Relaxed structures from a DFT study of Si on As's site next to a vacancy of B in BAs (F-43m)

They can include metastable forms, forms that only their symmetry keeps from distorting, and reference structures, such as a clean host or a free molecule. Many lattices were held, and may come from another functional. Learned potentials proposed many of the starting structures, and made any amorphous part.

A supercell with the defect (107 As, 107 B and 1 Si atoms, charge -2), relaxed in r2SCAN:
215
Lattice="0 14.3535 0 -14.3535 0 0 0 0 14.3535" pbc="T T T"
B -14.351 0.009 0
B -2.391 2.395 -0.001
B -14.348 4.794 0.003
B -9.567 4.789 0.002
B -4.781 4.785 -0.001
B -11.943 7.2 0.019
B -7.168 7.179 0
B -2.382 7.182 0.003
B -14.33 9.587 0.019
B -2.388 11.964 0.002
B -9.523 9.62 0.054
B -11.91 12.007 0.055
As -13.17 1.212 1.2
As -8.378 1.196 1.179
As -3.589 1.194 1.192
As -10.765 3.59 1.196
As -5.983 3.588 1.192
As -1.199 3.596 1.196
As -13.15 5.994 1.202
As -8.371 5.987 1.198
As -3.58 5.977 1.196
As -10.745 8.411 1.221
As -5.965 8.36 1.199
As -1.182 8.38 1.202
As -13.119 10.785 1.221
As -3.587 10.765 1.196
As -5.981 13.152 1.179
As -1.19 13.159 1.198
As -8.334 10.853 1.294
As -10.676 13.197 1.295
B -11.975 0.029 2.364
B -2.393 0 2.392
B -9.572 2.388 2.388
B -4.797 2.379 2.386
B -0.011 2.406 2.387
B -11.959 4.79 2.393
B -7.177 4.784 2.392
B -2.395 4.782 2.392
B -14.347 7.183 2.404
B -9.562 7.187 2.398
B -4.771 7.166 2.387
B -11.923 9.607 2.44
B -7.148 9.555 2.364
B -2.387 9.571 2.393
B -14.343 11.968 2.398
B -4.789 11.958 2.388
B -7.229 14.301 2.364
As -10.784 1.198 3.583
As -6.012 1.165 3.565
As -1.196 1.196 3.587
As -13.161 3.594 3.587
As -8.38 3.583 3.582
As -3.598 3.579 3.583
As -10.762 5.986 3.59
As -5.981 5.981 3.587
As -1.196 5.981 3.588
As -13.142 8.389 3.591
As -8.371 8.389 3.588
As -3.583 8.369 3.587
As -5.979 10.746 3.582
As -10.687 10.843 3.604
As -1.191 10.768 3.59
As -13.141 13.159 3.588
Si -8.38 13.152 3.564
As -3.594 13.151 3.582
B -7.24 11.93 4.716
B -9.6 14.291 4.717
B -11.965 2.398 4.781
B -7.189 2.373 4.77
B -2.399 2.387 4.781
B -9.569 4.784 4.783
B -4.789 4.778 4.781
B -0.002 4.786 4.785
B -11.96 7.179 4.79
B -7.181 7.18 4.779
B -2.391 7.175 4.785
B -14.351 9.57 4.79
B -9.6 9.559 4.801
B -4.779 9.566 4.781
B -11.972 11.93 4.801
B -2.393 11.961 4.783
B -14.35 14.349 4.779
B -4.804 14.342 4.77
As -8.394 1.159 5.942
As -6.018 13.136 5.941
As -13.158 1.194 5.98
As -3.602 1.187 5.971
As -10.77 3.589 5.978
As -5.99 3.575 5.971
As -1.2 3.586 5.978
As -13.158 5.982 5.981
As -8.374 5.981 5.981
As -3.591 5.977 5.978
As -10.761 8.364 5.991
As -5.983 8.372 5.979
As -1.195 8.372 5.981
As -8.381 10.748 5.974
As -13.167 10.77 5.991
As -3.588 10.76 5.977
As -10.782 13.149 5.974
As -1.196 13.156 5.981
B -9.575 2.377 7.159
B -4.792 2.385 7.169
B -0.003 2.391 7.174
B -11.961 4.786 7.18
B -7.18 4.777 7.169
B -2.394 4.782 7.175
B -14.352 7.178 7.18
B -9.575 7.167 7.188
B -4.786 7.174 7.174
B -11.963 9.567 7.179
B -7.182 9.567 7.178
B -2.39 9.569 7.179
B -9.572 11.958 7.168
B -4.8 11.955 7.159
B -0.01 11.955 7.188
B -11.963 14.349 7.178
B -7.191 14.339 7.152
B -2.4 14.35 7.169
As -10.769 1.193 8.371
As -5.993 1.184 8.356
As -1.201 1.193 8.368
As -13.159 3.588 8.372
As -8.377 3.578 8.362
As -3.593 3.583 8.369
As -10.764 5.979 8.38
As -5.984 5.976 8.368
As -1.196 5.981 8.373
As -13.155 8.375 8.379
As -8.374 8.368 8.375
As -3.589 8.371 8.372
As -10.765 10.765 8.373
As -5.984 10.761 8.371
As -1.198 10.766 8.38
As -13.162 13.156 8.375
As -8.379 13.151 8.366
As -3.599 13.153 8.362
B -9.569 -0.001 9.568
B -0.002 0.001 9.568
B -11.961 2.395 9.569
B -7.18 2.385 9.56
B -2.394 2.391 9.566
B -9.571 4.782 9.566
B -4.786 4.783 9.566
B 0.001 4.787 9.571
B -11.957 7.183 9.578
B -7.176 7.175 9.568
B -2.39 7.178 9.571
B -14.347 9.573 9.578
B -9.567 9.572 9.572
B -4.782 9.569 9.569
B -11.958 11.964 9.572
B -7.178 11.961 9.568
B -2.395 11.959 9.566
B -4.791 14.35 9.56
As -13.158 1.196 10.766
As -8.374 1.195 10.766
As -3.593 1.194 10.759
As -10.764 3.595 10.763
As -5.982 3.584 10.759
As -1.197 3.589 10.765
As -13.155 5.986 10.77
As -8.372 5.982 10.766
As -3.588 5.98 10.765
As -10.759 8.383 10.779
As -5.981 8.372 10.766
As -1.19 8.376 10.77
As -13.147 10.771 10.779
As -8.373 10.768 10.772
As -3.582 10.766 10.763
As -10.762 13.157 10.772
As -5.982 13.156 10.766
As -1.195 13.158 10.766
B -11.959 0.007 11.964
B -2.392 0.001 11.957
B -9.574 2.404 11.951
B -4.786 2.39 11.958
B 0.001 2.396 11.961
B -11.958 4.793 11.965
B -7.176 4.785 11.957
B -2.389 4.787 11.962
B -14.343 7.187 11.969
B -9.559 7.188 11.971
B -4.781 7.178 11.961
B -11.942 9.588 11.986
B -7.17 9.571 11.964
B -2.384 9.572 11.965
B -14.342 11.971 11.971
B -9.561 11.969 11.973
B -4.773 11.956 11.951
B -7.182 14.348 11.966
As -10.761 1.21 13.148
As -5.967 10.769 13.148
As -5.983 1.194 13.158
As -1.196 1.196 13.156
As -13.156 3.595 13.16
As -8.374 3.592 13.154
As -3.589 3.588 13.155
As -10.76 5.993 13.166
As -5.98 5.981 13.156
As -1.19 5.987 13.159
As -13.144 8.386 13.172
As -8.368 8.396 13.181
As -3.582 8.374 13.159
As -10.741 10.789 13.2
As -1.184 10.77 13.166
As -13.134 13.162 13.182
As -8.373 13.157 13.178
As -3.585 13.156 13.154
B -9.597 0.023 14.345
B -7.18 2.397 14.35
B -7.154 11.933 14.345
B -11.964 2.398 14.35
B -4.779 9.567 14.35
B -4.779 14.35 14.35
